First-principles data

LDA predicts that Al6Se5S (P3m1) (+3% biaxial strain in the (0001) plane, other dimensions held) has a mh* (harmonic average over directions) of 0.607 m_e.
PBEsol gives CaPbSn2O6 (P4/mmm) (remark: doubtful) a mh* (harmonic average over directions) of 1.710 m_e.
r²SCAN predicts that Ga₅N₂P₂As (C222₁) has a mh* (harmonic average over directions) of 0.220 m_e and a ΔE relative to the Imm2 configuration of -0.611 meV per atom.
r²SCAN+D3(BJ) predicts that In₇GaSe₄S₄ (P3m1) (at 0.5 GPa) has a mh* (harmonic average over directions) of 0.311 m_e.
PBEsol predicts that MgHfTiO₅ (Cmc2₁) ((001) in-plane biaxial strain of +1.6%) has a mh* (harmonic average over directions) of 1.006 m_e, a strain energy of 6.455 meV per atom and an average in-plane stress (tensile positive) of 5.456 GPa.
r²SCAN predicts that AuCoS2 (R-3m) has a mh* (harmonic average over directions) of 0.765 m_e, a Voigt–Reuss–Hill shear modulus of 48.55 GPa, a VRH Young's modulus of 128.0 GPa, an elastic stiffness coefficient c11 of 173.5 GPa and an elastic stiffness coefficient c12 of 57.26 GPa.
r²SCAN gives SrAsP₂ (P1̄) a mh* (harmonic average over directions) of 0.474 m_e, a Voigt–Reuss–Hill shear modulus of 27.70 GPa, a VRH Young's modulus of 69.76 GPa, a Hill-averaged Poisson ratio of 0.259 and a polycrystalline longitudinal sound velocity of 4.659 km/s.
mBEEF gives CdAl₄SbAs₃Se (Pm) ((100) in-plane biaxial strain of +0.75%) a mh* (harmonic average over directions) of 0.325 m_e.